monoclinic Bi₃O₄Cl [C2/c] | r2SCAN | formation energy per atom: -1.35 eV/atom
orthorhombic TbAgIn₂ [Cmcm] | r2SCAN (remark: 4f moments left out) | total magnetic moment per atom: 0.00 μB per atom
cubic ScB₁₂ [Fm3̄m] | r2SCAN (remark: with most of the surface rearranged) | elongation of the Wulff shape: 1 | Wulff shape flatness: 1 | weighted surface energy γ̄ (Wulff shape): 2.64 J/m² | formation energy E_f of 5 nm NPs: -0.067 eV/atom | sphericity of the equilibrium crystal shape: 0.97 | proportion of the equilibrium crystal habit covered by {100} faces: 26.2 %
AcTiGe3 [P63/mmc] | r2SCAN | rigidity modulus: 66 GPa | Young modulus: 161 GPa
rhombohedral GdNi₁₂B₆ (022̄1) [R3̄m] | RPBE | RPBE-calculated hydrogen adsorption energy ΔE_H*: -0.60 eV | RPBE-calculated oxygen adsorption energy ΔE_O*: -0.98 eV | difference in energy of adsorption (H minus O) at the GGA-RPBE level: 0.38 eV
cubic La₁₂Ni₆Al [Im3̄] | r2SCAN | formation energy per atom: -0.25 eV/atom
tetragonal AgMg₂InTe₄ (102) [I4̄2m] | r2SCAN+rVV10 | surface energy: 0.44 J/m²
orthorhombic NiGe₂ [Cmce] | r2SCAN | volume per atom: 14.8 Å³ per atom